[transition-state theory on r²SCAN+rVV10] a-SiO2 slab with 4.1 surface OH per nm², reaction C2H3O2* + H2O → AcOH + OH* at a full inhibitor layer of acetic acid (bound by AcOH + OH* → C2H3O2* + H2O; 3.4 per nm²), 1.45 nm² supercell, gas pressure 10 Pa (remark: this method missed its lab check on layers' densities and losses; one patch of a glass that a learned potential made; the saddle covers only part of the step; the slab has a lower form): Arrhenius activation energy referenced to the adsorbed state at 250 °C = 0.43 eV, log10 A (s⁻¹), reaction from the adsorbed state, 250 °C = 11.6, log10 of the rate constant from the adsorbed state in s⁻¹ at 250 °C = 7.5, log kb (base 10, backward reaction, s⁻¹) at 250 °C = 7.7, log10 of the reaction probability per impingement at T = 250 °C = -3.7
[transition-state theory on r²SCAN+rVV10] a-Si3N4 with 4.3 NH2/nm² and 4.3 NH/nm², reaction [C4H11O3Si]* + Ru(tmm)(CO)3 → [C4H11O3Si]Ru(tmm)(CO)2* + CO (Ru(tmm)(CO)3 = tricarbonyl(trimethylenemethane)ruthenium) at a full inhibitor layer of butyltrihydroxysilane (bound by Si(nBu)(OH)3 + NH2* → SiC4H11O3* + NH3; 3.4 per nm²), 1.16 nm² supercell, gas pressure 10 Pa (remark: not checked against measurements; its edge-sharing tetrahedra may be unusually reactive; one patch of a glass that a learned potential made; the slab has a lower form; with estimated vibrations): Arrhenius activation energy referenced to the adsorbed state at 250 °C = 2.07 eV, log10 A (s⁻¹), reaction from the adsorbed state, 250 °C = 13.5, log10 of the rate constant from the adsorbed state in s⁻¹ at 250 °C = -6.5, log kb (base 10, backward reaction, s⁻¹) at 250 °C = 9.7, Arrhenius-form activation energy for release of the gaseous product from the surface at 250 °C = 0.08 eV, log10(A_des / s⁻¹) for the gaseous product at 250 °C = 13.6